Calculated properties

MgCd3S4 (space group No. 156), Be(Mg), substitution level 1/4
functional: DFT-HSE06
remark: doubtful: it includes the strain energy of another functional's geometry
energy of substitution: 1.59 eV

Ti5Sb3 (space group No. 193), Sc(Ti) (8-fold site), substitution level 1/20
functional: SevenNet-0 (machine-learned potential)
energy of substitution: -0.29 eV